{"compound": "amorphous In-Ga-Zn-O (In:Ga:Zn = 3:2:1)", "system": "O atom (neighbours Ga at 1.82 Å (which has 4 O), In at 2.13 Å (6 O), In at 2.19 Å (6 O); 3.36 Å from the defect) at an O vacancy (charge +2; the missing O was bonded to 1 In and 2 Ga; nearest metals In at 2.3 Å, Ga at 2.3 Å, Ga at 2.4 Å, In at 2.9 Å and In at 3.4 Å)", "method": "LAK with a full core hole on r2SCAN geometries", "remark": "such values missed their lab check; a learned potential made the glass; includes a lasting rearrangement of the glass", "O K-edge onset energy relative to that of the same atom in the defect-free cell [eV]": -0.55, "O K-edge NEXAFS centroid shift referenced to the same atom without the defect [eV]": 0.08}
{"compound": "amorphous In-Ga-Zn-O (In:Ga:Zn = 1:4:1)", "system": "O atom (of a hydroxyl; neighbours Ga at 1.93 Å (which has 4 O), Ga at 1.98 Å (5 O); H at 1.003 Å; 1.0 Å from the defect) at interstitial H (charge +1; as a hydroxyl; nearest metals Ga at 2.3 Å, Ga at 2.4 Å, Ga at 2.7 Å, Ga at 3.0 Å and Ga at 3.0 Å)", "method": "r2SCAN with a full core hole", "remark": "such values missed their lab check; a learned potential made the glass", "O K-edge onset energy relative to that of the same atom in the defect-free cell [eV]": 1.56, "O K-edge NEXAFS centroid shift referenced to the same atom without the defect [eV]": 0.86}
{"compound": "amorphous In-Ga-Zn-O (In:Ga:Zn = 5:1:3)", "system": "O atom (of those within 4 Å) whose 1s level changes most at an O vacancy (charge 0)", "method": "LAK with a full core hole on r2SCAN geometries", "remark": "such values missed their lab check; a learned potential made the glass; some sites may ionize in a larger cell; some sites aren't minima in HSE06", "O K-edge onset shift relative to the same atom without the defect, averaged over 21 sites [eV]": -0.34, "shift in the O K-edge onset energy relative to the same atom in the defect-free structure, lowest value among 21 sites [eV]": -1.10, "ΔE_onset (O K-edge XAS, same atom with defect minus without, max over 21 sites) [eV]": 0.14, "1σ dispersion of the change in onset position of the oxygen K absorption edge over 21 sites [eV]": 0.29, "mean shift of the O K-edge absorption onset for the 6 sites coordinated by 2 In and 1 Ga, relative to the same atom in the defect-free structure [eV]": -0.21, "mean shift of the O K-edge absorption onset for the 5 sites coordinated by 3 In and 1 Zn, relative to the same atom in the defect-free structure [eV]": -0.46}
{"compound": "amorphous InGaZnO4 quenched at 3 K/ps", "system": "O atom (neighbours Ga at 1.88 Å (which has 4 O), Ga at 2.00 Å (5 O), In at 2.18 Å (5 O), In at 2.28 Å (5 O); 2.24 Å from the defect) at an O vacancy (charge 0; the missing O was bonded to 3 In; nearest metals In at 1.7 Å, In at 2.1 Å, In at 2.4 Å, Ga at 2.9 Å and Ga at 3.5 Å)", "method": "LAK with a full core hole on r2SCAN geometries", "remark": "such values missed their lab check; a learned potential made the glass", "O K-edge onset energy relative to that of the same atom in the defect-free cell [eV]": -0.63, "O K-edge NEXAFS centroid shift referenced to the same atom without the defect [eV]": -0.36}
{"compound": "amorphous In-Ga-Zn-O (In:Ga:Zn = 1:3:2)", "system": "O atom (of those within 4 Å) whose 1s level changes most at an O vacancy (charge +2)", "method": "r2SCAN with half a core hole", "remark": "such values missed their lab check; a learned potential made the glass; some sites include a lasting rearrangement of the glass", "mean shift of the O K-edge absorption onset for the 5 sites coordinated by 1 In and 2 Ga, relative to the same atom in the defect-free structure [eV]": -0.47, "shift of the O K-edge absorption onset relative to the same atom without the defect, mean over the 6 sites bonded to 1 In, 2 Ga and 1 Zn [eV]": 0.17, "shift of the O K-edge absorption onset relative to the same atom without the defect, mean over the 3 sites bonded to 1 In, 1 Ga and 1 Zn [eV]": -0.70, "shift of the O K-edge absorption onset relative to the same atom without the defect, mean over the 3 sites bonded to 1 In, 1 Ga and 2 Zn [eV]": -0.02}
{"compound": "amorphous In-Ga-Zn-O (In:Ga:Zn = 2:2:1)", "system": "O atom (of a hydroxyl; neighbours Zn at 2.02 Å (which has 4 O), Ga at 2.03 Å (5 O), In at 2.30 Å (6 O); H at 0.971 Å; 0.97 Å from the defect) at interstitial H (charge +1; as a hydroxyl; nearest metals Ga at 2.4 Å, In at 2.5 Å, Ga at 2.5 Å, Zn at 2.6 Å and Ga at 2.9 Å)", "method": "LAK with a full core hole on r2SCAN geometries", "remark": "such values missed their lab check; a learned potential made the glass", "O K-edge onset energy relative to that of the same atom in the defect-free cell [eV]": 1.42, "O K-edge NEXAFS centroid shift referenced to the same atom without the defect [eV]": 0.79}